Calculated properties

Within rev-vdW-DF2, a substitutional vanadium impurity at the Nb site (next to 13 Nb and 1 Pd) in Nb₂Pd (P4/nmm, No. 129) (1 out of 16) is found to have a N(E) within ~0.4 eV of EF of 0.845 states/eV per atom.
Within hybrid DFT (HSE06), Ba2SrIn (I-4) is found to have a N(E) within ~0.4 eV of EF of 0.974 states/eV per atom.
Within rVV10, P substituting for S (site 4 of 4) in Pt5S4Se3Te3 (P1) (1 in 8) is found to have a N(E) within ~0.4 eV of EF of 0.288 states/eV per atom.
Within r2SCAN-L, La₄Zn₃Ga (R3̄m, No. 166) is found to have a N(E) within ~0.4 eV of EF of 0.959 states/eV per atom.
Within r2SCAN+D3(BJ)-ATM, Nb at a substitutional site (Nb_{In}) in bct In (1 out of 32) is found to have a N(E) within ~0.4 eV of EF of 0.439 states/eV per atom.
Within DFT (PBEsol), a substitutional Cd impurity at the In site (Cd_{In}) in Ag₅InSn₂ (I4/mmm, No. 139) (1 out of 4) is found to have a N(E) within ~0.4 eV of EF of 0.308 states/eV per atom.
Ba3Ti2O6 (I4/mmm) was studied in DFT (r2SCAN), where its N(E) within ~0.4 eV of EF equals 0.387 states/eV per atom.
TiNb₈ (I4/mmm, No. 139) was studied in GAM, where its N(E) within ~0.4 eV of EF equals 1.535 states/eV per atom.